First-principles data

crystal	symmetry	method	remark	E_f [eV atom⁻¹]
Pb3Si2C3	Amm2	PW91	doubtful: it includes the strain energy of another functional's geometry	1.02
GaAl2P3	Cc	GGA-PBEsol	-	-0.51
Zn3HgS3Se	Pm	GGA-PBE	-	-0.72
In2Al3Bi5	R3m	GGA-PBE	-	0.04